Calculated properties

B3LYP-D4/C-PCM run on the third intermediate in the aqueous cleavage of the Zr-O bond of Zr(OH)3-OZr(OH)3 (a cluster model of ZrO2) by H3PO4, 1 further explicit water, etchant at 1 mol/L, a path on which the metal first binds the new group; at this point: with the bond whole and a new group other than water on the metal finished: Zr-O distance (bond to the leaving group) = 2.104 Å
B3LYP-D4/C-PCM run on third transition state of the Zr-O cleavage reaction in the aqueous etching of ZrO2 by HF (modeled with the ZrF3-OZr(OH)3 cluster), 3 further explicit waters, etchant at 1 mol/L, a path on which the metal first binds the new group; at this point: Zr-O breaks finished: Zr-O distance (bond to the leaving group) = 3.216 Å, magnitude of the imaginary frequency = 102 cm-1
B3LYP-D4/C-PCM run on second saddle point along the reaction coordinate for Zr–O cleavage by HF2⁻ in water (ZrO2 modeled as a Zr(OH)3-OZr(OH)3 cluster), 6 further explicit waters, etchant at 1 mol/L, a path on which the metal first binds the new group; at this point: Zr-F forms finished: Zr-O distance (bond to the leaving group) = 2.139 Å, magnitude of the imaginary frequency = 62 cm-1, Zr-F distance (forming bond) = 2.780 Å, angle between the forming bond and the bond to the leaving group = 62 degrees